{"formula": "hydroxylated m-HfO2(-111) (2.3 terminal OH/nm², 2.3 bridging OH/nm²)", "case": "MoCl5 adsorbed, A = 1.31 nm² per cell", "xc": "transition-state theory on HSE06-D3(BJ)//r²SCAN+rVV10", "remark": "not checked against measurements; includes a rearrangement of the surface", "Arrhenius activation energy for molecular desorption (250 °C) [eV]": 3.44, "log10(k_des/s⁻¹) for molecular desorption at 150 °C": -23.6, "log10(k_des/s⁻¹) for molecular desorption at 250 °C": -15.7, "log10(k_des/s⁻¹) for molecular desorption at 350 °C": -10.4, "log10(k_des/s⁻¹) for molecular desorption at 450 °C": -6.6}
{"formula": "bare W(110) surface", "case": "MoCl5 adsorbed on a full inhibitor layer of aniline (bound by aniline → C6H6N* + ½ H2; 2.7 per nm²), A = 1.48 nm² per cell", "xc": "transition-state theory on r²SCAN+rVV10", "remark": "not checked against measurements; the inhibitors move aside, over an unknown barrier; with estimated vibrations", "Arrhenius activation energy for molecular desorption (400 °C) [eV]": 3.56, "base-10 logarithm of the Arrhenius A factor for non-dissociative desorption in s⁻¹ at 400 °C": 18.7, "log10(k_des/s⁻¹) for molecular desorption at 250 °C": -15.6, "log10(k_des/s⁻¹) for molecular desorption at 400 °C": -8.0, "log10(k_des/s⁻¹) for molecular desorption at 550 °C": -3.1}
{"formula": "bare Ru(0001) surface", "case": "HfCl4 adsorbed on a full inhibitor layer of 1,3-diisopropylimidazol-2-ylidene (bound by IiPr → C9H15N2* + ½ H2; 1.9 per nm²), less one molecule per cell,, A = 1.57 nm² per cell", "xc": "transition-state theory on r²SCAN+rVV10", "remark": "not checked against measurements; with estimated vibrations", "Arrhenius activation energy for molecular desorption (250 °C) [eV]": 3.20, "base-10 logarithm of the Arrhenius A factor for non-dissociative desorption in s⁻¹ at 250 °C": 17.6, "log10(k_des/s⁻¹) for molecular desorption at 150 °C": -20.6, "log10(k_des/s⁻¹) for molecular desorption at 250 °C": -13.2, "log10(k_des/s⁻¹) for molecular desorption at 350 °C": -8.3}
{"formula": "TiN(111) covered by a complete O layer continuing the N sublattice, with H on one third of the O atoms", "case": "H2 adsorbed on a full inhibitor layer of trimethoxy(propyl)silane (bound by Si(nPr)(OMe)3 + H* → SiC5H13O2* + CH4O; 1.8 per nm²), A = 1.62 nm² per cell", "xc": "transition-state theory on r²SCAN+rVV10", "remark": "this method missed its lab check on layers' densities and losses", "Arrhenius activation energy for molecular desorption (250 °C) [eV]": 0.03, "base-10 logarithm of the Arrhenius A factor for non-dissociative desorption in s⁻¹ at 250 °C": 13.0, "log10(k_des/s⁻¹) for molecular desorption at 150 °C": 12.6, "log10(k_des/s⁻¹) for molecular desorption at 250 °C": 12.7, "log10(k_des/s⁻¹) for molecular desorption at 350 °C": 12.7, "log10(k_des/s⁻¹) for molecular desorption at 450 °C": 12.7}
{"formula": "wurtzite-structure (B4) CoO(0001) with 5.7 bridging OH per nm², standing in for the native oxide of cobalt", "case": "tetrakis(dimethylamido)hafnium adsorbed on a full inhibitor layer of butylphosphonic acid (bound by BuPO3H2 → PC4H10O3* + H*; 2.8 per nm²), less one molecule per cell,, A = 1.40 nm² per cell", "xc": "transition-state theory on HSE06-D3(BJ)//r²SCAN+rVV10", "remark": "not checked against measurements; with estimated vibrations", "Arrhenius activation energy for molecular desorption (250 °C) [eV]": 1.01, "log10(k_des/s⁻¹) for molecular desorption at 150 °C": 10.3, "log10(k_des/s⁻¹) for molecular desorption at 250 °C": 12.6}
{"formula": "amorphous Ta2O5 at an OH density of 4.7 per nm² on which Mo(C6H6)2 has bound as O-Mo(C6H6)(C6H6·H)* by taking H from a surface O-H*", "case": "H2 adsorbed, A = 1.27 nm² per cell", "xc": "transition-state theory on HSE06-D3(BJ)//r²SCAN+rVV10", "remark": "not checked against measurements; one patch of a glass that a learned potential made; the slab has a lower form", "Arrhenius activation energy for molecular desorption (250 °C) [eV]": 0.00, "log10(k_des/s⁻¹) for molecular desorption at 150 °C": 12.5, "log10(k_des/s⁻¹) for molecular desorption at 250 °C": 12.5, "log10(k_des/s⁻¹) for molecular desorption at 350 °C": 12.5, "log10(k_des/s⁻¹) for molecular desorption at 450 °C": 12.5}
{"formula": "α-cristobalite SiO2(101) slab terminated with chlorine at 4.9 atoms/nm²", "case": "RuO4 adsorbed, A = 1.63 nm² per cell", "xc": "transition-state theory on r²SCAN+rVV10", "remark": "not checked against measurements", "Arrhenius activation energy for molecular desorption (250 °C) [eV]": 0.29, "base-10 logarithm of the Arrhenius A factor for non-dissociative desorption in s⁻¹ at 250 °C": 15.1, "log10(k_des/s⁻¹) for molecular desorption at 150 °C": 11.7, "log10(k_des/s⁻¹) for molecular desorption at 250 °C": 12.4, "log10(k_des/s⁻¹) for molecular desorption at 350 °C": 12.8, "log10(k_des/s⁻¹) for molecular desorption at 450 °C": 13.1}
{"formula": "OH/H2O-terminated GaN(0001), with OH on 3/4 and H2O on 1/4 of the topmost Ga atoms", "case": "bis(ethylcyclopentadienyl)ruthenium adsorbed, A = 1.05 nm² per cell", "xc": "transition-state theory on r²SCAN+rVV10", "remark": "not checked against measurements; the polar slab has an unscreened field; the slab has a lower form", "Arrhenius activation energy for molecular desorption (250 °C) [eV]": 0.72, "base-10 logarithm of the Arrhenius A factor for non-dissociative desorption in s⁻¹ at 250 °C": 17.6, "log10(k_des/s⁻¹) for molecular desorption at 150 °C": 9.0, "log10(k_des/s⁻¹) for molecular desorption at 250 °C": 10.6, "log10(k_des/s⁻¹) for molecular desorption at 350 °C": 11.7, "log10(k_des/s⁻¹) for molecular desorption at 450 °C": 12.5}
{"formula": "bare Ir(111) surface", "case": "tricarbonyl(trimethylenemethane)ruthenium adsorbed on a full inhibitor layer of aniline (bound by aniline → aniline*; 1.3 per nm²), less one molecule per cell,, A = 1.59 nm² per cell", "xc": "transition-state theory on optB88-vdW//r²SCAN+rVV10", "remark": "not checked against measurements; with estimated vibrations", "Arrhenius activation energy for molecular desorption (250 °C) [eV]": 2.77, "log10(k_des/s⁻¹) for molecular desorption at 150 °C": -14.1, "log10(k_des/s⁻¹) for molecular desorption at 250 °C": -7.8, "log10(k_des/s⁻¹) for molecular desorption at 350 °C": -3.5}
{"formula": "amorphous Al2O3 with 7.2 OH/nm²", "case": "MoCl5 adsorbed on a full inhibitor layer of FC6H4NH2 (bound by FC6H4NH2 + OH* → C6H5NF* + H2O; 3.6 per nm²), less one molecule per cell,, A = 1.11 nm² per cell", "xc": "transition-state theory on r²SCAN+rVV10", "remark": "not checked against measurements; one patch of a glass that a learned potential made; the slab has a lower form; with estimated vibrations", "Arrhenius activation energy for molecular desorption (400 °C) [eV]": 1.49, "base-10 logarithm of the Arrhenius A factor for non-dissociative desorption in s⁻¹ at 400 °C": 19.1, "log10(k_des/s⁻¹) for molecular desorption at 250 °C": 4.7, "log10(k_des/s⁻¹) for molecular desorption at 400 °C": 7.9, "log10(k_des/s⁻¹) for molecular desorption at 550 °C": 10.0}
{"formula": "β-Si3N4(0001) with 6.0 OH and 6.0 NH per nm², carrying the product of O-H* + RuCpEt(CO)2 → O-Ru(C5H5)(CO)2* + C2H6", "case": "H2 adsorbed, A = 1.50 nm² per cell", "xc": "transition-state theory on optB88-vdW//r²SCAN+rVV10", "remark": "not checked against measurements; the slab has a lower form", "Arrhenius activation energy for molecular desorption (250 °C) [eV]": 0.02, "log10(k_des/s⁻¹) for molecular desorption at 150 °C": 12.6, "log10(k_des/s⁻¹) for molecular desorption at 250 °C": 12.7, "log10(k_des/s⁻¹) for molecular desorption at 350 °C": 12.7, "log10(k_des/s⁻¹) for molecular desorption at 450 °C": 12.7}
{"formula": "theta-TaN(0001), NH-terminated, with NH filling all sites of the next N layer", "case": "tetrakis(dimethylamido)hafnium adsorbed, A = 0.89 nm² per cell", "xc": "transition-state theory on r²SCAN+rVV10", "remark": "not checked against measurements; a structure isn't fully relaxed", "Arrhenius activation energy for molecular desorption (250 °C) [eV]": 0.87, "base-10 logarithm of the Arrhenius A factor for non-dissociative desorption in s⁻¹ at 250 °C": 19.5, "log10(k_des/s⁻¹) for molecular desorption at 150 °C": 9.1, "log10(k_des/s⁻¹) for molecular desorption at 250 °C": 11.2, "log10(k_des/s⁻¹) for molecular desorption at 350 °C": 12.5}
{"formula": "Si(100)-(2×1), with one NH2 and one H on each dimer, and every NH2 on the same side of the row", "case": "MoCl5 adsorbed on a full inhibitor layer of butanethiol (bound by BuSH + NH2* → C4H9S* + NH3; 3.4 per nm²), less one molecule per cell,, 1.18 nm² cell", "xc": "transition-state theory on optB88-vdW//r²SCAN+rVV10", "remark": "not checked against measurements; with estimated vibrations", "Arrhenius activation energy for molecular desorption (400 °C) [eV]": 1.27, "log10(k_des/s⁻¹) for molecular desorption at 250 °C": 5.4, "log10(k_des/s⁻¹) for molecular desorption at 400 °C": 8.1, "log10(k_des/s⁻¹) for molecular desorption at 550 °C": 9.9}
{"formula": "amorphous MoO3 with 4.1 OH per nm² (a model of molybdenum's native oxide)", "case": "MoCl5 adsorbed on a full inhibitor layer of (dimethylamino)trimethylsilane (bound by SiMe3(NMe2) + H* → SiC3H9* + C2H7N; 2.7 per nm²), less one molecule per cell,, 1.46 nm² cell", "xc": "transition-state theory on optB88-vdW//r²SCAN+rVV10", "remark": "not checked against measurements; one patch of a glass that a learned potential made; with estimated vibrations", "Arrhenius activation energy for molecular desorption (400 °C) [eV]": 1.22, "log10(k_des/s⁻¹) for molecular desorption at 250 °C": 5.6, "log10(k_des/s⁻¹) for molecular desorption at 400 °C": 8.2, "log10(k_des/s⁻¹) for molecular desorption at 550 °C": 9.9}
{"formula": "bare NiSi(010) surface, indexed in Pnma with b as the shortest axis", "case": "Mo(CO)6 adsorbed, A = 1.13 nm² per cell", "xc": "transition-state theory on r²SCAN+rVV10", "remark": "not checked against measurements; the slab has a lower form", "Arrhenius activation energy for molecular desorption (250 °C) [eV]": 1.43, "base-10 logarithm of the Arrhenius A factor for non-dissociative desorption in s⁻¹ at 250 °C": 19.3, "log10(k_des/s⁻¹) for molecular desorption at 150 °C": 2.2, "log10(k_des/s⁻¹) for molecular desorption at 250 °C": 5.5, "log10(k_des/s⁻¹) for molecular desorption at 350 °C": 7.7, "log10(k_des/s⁻¹) for molecular desorption at 450 °C": 9.3}
{"formula": "bare C54-TiSi2(001)", "case": "MoO2Cl2 adsorbed on a full inhibitor layer of aniline (bound by aniline → C6H6N* + H*; 4.5 per nm²), less one molecule per cell,, 1.57 nm² cell", "xc": "transition-state theory on rev-vdW-DF2//r²SCAN+rVV10", "remark": "not checked against measurements; a ligand has nearly transferred in the adsorbed state; the slab has a lower form; with estimated vibrations", "Arrhenius activation energy for molecular desorption (400 °C) [eV]": 2.17, "log10(k_des/s⁻¹) for molecular desorption at 250 °C": -1.7, "log10(k_des/s⁻¹) for molecular desorption at 400 °C": 3.0, "log10(k_des/s⁻¹) for molecular desorption at 550 °C": 5.9}
{"formula": "bare Pt(111) surface", "case": "tetraisopropoxohafnium adsorbed, A = 1.67 nm² per cell", "xc": "transition-state theory on rev-vdW-DF2//r²SCAN+rVV10", "remark": "this method missed its lab check on desorption; its electronic state is in doubt", "Arrhenius activation energy for molecular desorption (250 °C) [eV]": 2.28, "log10(k_des/s⁻¹) for molecular desorption at 150 °C": -5.5, "log10(k_des/s⁻¹) for molecular desorption at 250 °C": -0.3, "log10(k_des/s⁻¹) for molecular desorption at 350 °C": 3.2, "log10(k_des/s⁻¹) for molecular desorption at 450 °C": 5.8}
{"formula": "Mo(110) with a (2×1) overlayer of 0.5 ML O in threefold hollow sites", "case": "tetrakis(ethylmethylamido)hafnium adsorbed, A = 1.12 nm² per cell", "xc": "transition-state theory on r²SCAN+rVV10", "remark": "not checked against measurements; crowded by its periodic images", "Arrhenius activation energy for molecular desorption (250 °C) [eV]": 2.78, "base-10 logarithm of the Arrhenius A factor for non-dissociative desorption in s⁻¹ at 250 °C": 24.1, "log10(k_des/s⁻¹) for molecular desorption at 150 °C": -9.0, "log10(k_des/s⁻¹) for molecular desorption at 250 °C": -2.7, "log10(k_des/s⁻¹) for molecular desorption at 350 °C": 1.6, "log10(k_des/s⁻¹) for molecular desorption at 450 °C": 4.7}
{"formula": "native oxide of tungsten, modeled as amorphous WO3 with 4.1 OH per nm²", "case": "MoCl5 adsorbed on a full inhibitor layer of ethanol (bound by EtOH + OH* → C2H5O* + H2O; 3.4 per nm²), A = 1.46 nm² per cell", "xc": "transition-state theory on HSE06-D3(BJ)//r²SCAN+rVV10", "remark": "not checked against measurements; one patch of a glass that a learned potential made; with estimated vibrations", "Arrhenius activation energy for molecular desorption (400 °C) [eV]": 1.01, "log10(k_des/s⁻¹) for molecular desorption at 250 °C": 7.5, "log10(k_des/s⁻¹) for molecular desorption at 400 °C": 9.7, "log10(k_des/s⁻¹) for molecular desorption at 550 °C": 11.1}
{"formula": "bare Cu(111)", "case": "bis(hexafluoroacetylacetonato)copper adsorbed on a full inhibitor layer of aniline (bound by aniline → C6H6N* + ½ H2; 5.4 per nm²), 1.48 nm² cell", "xc": "transition-state theory on r²SCAN+rVV10", "remark": "not checked against measurements; crowded by its periodic images; with estimated vibrations", "Arrhenius activation energy for molecular desorption (250 °C) [eV]": 0.92, "base-10 logarithm of the Arrhenius A factor for non-dissociative desorption in s⁻¹ at 250 °C": 18.8, "log10(k_des/s⁻¹) for molecular desorption at 150 °C": 7.8, "log10(k_des/s⁻¹) for molecular desorption at 250 °C": 9.9, "log10(k_des/s⁻¹) for molecular desorption at 350 °C": 11.3}
{"formula": "amorphous InGaZnO4 with 6.9 OH/nm²", "case": "tricarbonyl(trimethylenemethane)ruthenium adsorbed on a full inhibitor layer of aniline (bound by aniline + OH* → C6H6N* + H2O; 4.3 per nm²), less one molecule per cell,, A = 1.16 nm² per cell", "xc": "transition-state theory on r²SCAN+rVV10", "remark": "not checked against measurements; one patch of a glass that a learned potential made; the slab has a lower form; with estimated vibrations", "Arrhenius activation energy for molecular desorption (250 °C) [eV]": 0.58, "base-10 logarithm of the Arrhenius A factor for non-dissociative desorption in s⁻¹ at 250 °C": 17.6, "log10(k_des/s⁻¹) for molecular desorption at 150 °C": 10.6, "log10(k_des/s⁻¹) for molecular desorption at 250 °C": 12.0, "log10(k_des/s⁻¹) for molecular desorption at 350 °C": 12.8}